Crystal  Theory  Remark  Result
a single Hf adatom on Ir(111)  PBEsol  the same calculation in r2SCAN+rVV10 missed its lab check on barriers  adatom migration barrier for hopping in the most favorable direction 0.454 eV
O adatom on Hf(0001)  RPBE  the same calculation in r2SCAN+rVV10 missed its lab check on barriers; the program warned about an electronic state; the slab's magnetism may be an artefact  adatom migration barrier for hopping in the most favorable direction 0.779 eV
isolated In adatom on clean wurtzite ZnO(10-10)  HSE06//r2SCAN+rVV10  the same calculation in r2SCAN+rVV10 missed its lab check on barriers; the program warned about an electronic state  adatom migration barrier for hopping in the most favorable direction 0.124 eV; second-lowest directional hopping barrier for surface diffusion 1.373 eV
single In adatom on the bare anatase TiO2(101) surface  HSE06//r2SCAN+rVV10  the same calculation in r2SCAN+rVV10 missed its lab check on barriers; the program warned about an electronic state  adatom migration barrier for hopping in the most favorable direction 0.388 eV; second-lowest directional hopping barrier for surface diffusion 0.851 eV
single Mn atom adsorbed on Rh(111) at a biaxial strain of −1.5%  RPBE  not checked against measurements  adatom migration barrier for hopping in the most favorable direction 0.104 eV
single Pt atom adsorbed on Ni(111) at a biaxial strain of −1.5%  r2SCAN+rVV10  not checked against measurements  adatom migration barrier for hopping in the most favorable direction 0.101 eV
individual Ga atom on an uncovered AlN(10-10) substrate  HSE06//r2SCAN+rVV10  the same calculation in r2SCAN+rVV10 missed its lab check on barriers  adatom migration barrier for hopping in the most favorable direction 0.244 eV
a single Os adatom on TiN(111), with a full layer of O in the places of the next N  r2SCAN+rVV10  this method missed its lab check on barriers; the adatom is metastable, as it's lower once it enters or rearranges the surface; an idealized termination  adatom migration barrier for hopping in the most favorable direction 0.789 eV
single Co atom adsorbed on Ag(111) at a biaxial strain of −1.5%  PBEsol  not checked against measurements  adatom migration barrier for hopping in the most favorable direction 0.067 eV
a single W adatom on Cu(111) with Co in a quarter of its top layer  PBEsol  not checked against measurements; the adatom is metastable, as it's lower once it enters or rearranges the surface; the added element's arrangement is assumed  adatom migration barrier for hopping in the most favorable direction 1.200 eV; exchange-mechanism migration barrier of the adatom at the surface 1.013 eV
a single W adatom on Zn(0001)  RPBE  the same calculation in r2SCAN+rVV10 missed its lab check on barriers  adatom migration barrier for hopping in the most favorable direction 1.026 eV
one aluminum atom adsorbed on the bare (0001) face of β-phase Si3N4  r2SCAN+rVV10  this method missed its lab check on barriers; the search for paths was incomplete; a saddle lies slightly off the traced path; it lies within the top layers, so is no ordinary adatom; the program warned about an electronic state; the surface is metastable, as it has a lower form  adatom migration barrier for hopping in the most favorable direction 1.623 eV
Pd/Cl/Si(100)-(2×1) (single Pd adatom, one Cl per dimer atom)  r2SCAN+rVV10  this method missed its lab check on barriers; the adatom is metastable, as it's lower once it enters or rearranges the surface; it may sink or react before it hops  adatom migration barrier for hopping in the most favorable direction 0.142 eV; second-lowest directional hopping barrier for surface diffusion 0.803 eV
single Co adatom on one layer of pseudomorphic Cu on Pt(111)  PBEsol  not checked against measurements; it's partly embedded in the top layer; the added element's arrangement is assumed  adatom migration barrier for hopping in the most favorable direction 0.230 eV
isolated Zn adatom on the clean (001) surface of tetragonal β-Mo2N-type W2N  rev-vdW-DF2  the same calculation in r2SCAN+rVV10 missed its lab check on barriers; a lower route may have been missed; the surface is metastable, as it has a lower form  adatom migration barrier for hopping in the most favorable direction 0.763 eV; second-lowest directional hopping barrier for surface diffusion 0.791 eV
lone Al adatom on the H-terminated diamond(111) surface, one H per top-layer C atom  HSE06//r2SCAN+rVV10  the same calculation in r2SCAN+rVV10 missed its lab check on barriers; a lower point lies beside this saddle  adatom migration barrier for hopping in the most favorable direction 0.000 eV
one zirconium atom adsorbed on the bare (001) face of β-phase Mo2N  rev-vdW-DF2  the same calculation in r2SCAN+rVV10 missed its lab check on barriers  adatom migration barrier for hopping in the most favorable direction 0.637 eV
single C adatom on a MoSe2 monolayer  HSE06//r2SCAN+rVV10  the same calculation in r2SCAN+rVV10 missed its lab check on barriers; the adatom is metastable, as it's lower once it enters or rearranges the surface; it may sink or react before it hops  adatom migration barrier for hopping in the most favorable direction 2.309 eV
single Rh adatom on a WS2 monolayer  HSE06//r2SCAN+rVV10  the same calculation in r2SCAN+rVV10 missed its lab check on barriers  adatom migration barrier for hopping in the most favorable direction 0.635 eV
Co adatom (single) on Co(0001), top layer Co_3Cr in composition  RPBE  not checked against measurements; a lower route may have been missed; the added element's arrangement is assumed  adatom migration barrier for hopping in the most favorable direction 0.530 eV
single Zr adatom on θ-TaN(0001) where NH fills every position of the next N  r2SCAN+rVV10  this method missed its lab check on barriers; it has partly or wholly broken a bond of the surface; the program warned about an electronic state; the slab's magnetism may be an artefact; an idealized termination  adatom migration barrier for hopping in the most favorable direction 1.556 eV
one Co adatom on 0.25 ML N/Ru(0001)  RPBE  not checked against measurements; the added element's arrangement is assumed  adatom migration barrier for hopping in the most favorable direction 0.392 eV
isolated Re atom adsorbed on the clean α-Al2O3(0001) surface  HSE06//r2SCAN+rVV10  the same calculation in r2SCAN+rVV10 missed its lab check on barriers  adatom migration barrier for hopping in the most favorable direction 0.191 eV
a single Re adatom on Al(111)  RPBE  the same calculation in r2SCAN+rVV10 missed its lab check on barriers; the adatom is metastable, as it's lower once it enters or rearranges the surface; functionals disagree on its spin  adatom migration barrier for hopping in the most favorable direction 0.256 eV; exchange-mechanism migration barrier of the adatom at the surface 0.090 eV
a single W adatom on Mo(110) with Pt in a quarter of its top layer  r2SCAN+rVV10  not checked against measurements; the added element's arrangement is assumed  adatom migration barrier for hopping in the most favorable direction 1.194 eV; exchange-mechanism migration barrier of the adatom at the surface 1.158 eV
individual O atom on an uncovered InAs(110) substrate  r2SCAN+rVV10  this method missed its lab check on barriers; the saddle lies beneath the surface; may depend on the cell and k-mesh  adatom migration barrier for hopping in the most favorable direction 1.462 eV
Ti adatom on Fe(100)  RPBE  the same calculation in r2SCAN+rVV10 missed its lab check on barriers; a lower route may have been missed; functionals disagree on its spin  adatom migration barrier for hopping in the most favorable direction 0.380 eV; exchange-mechanism migration barrier of the adatom at the surface 0.860 eV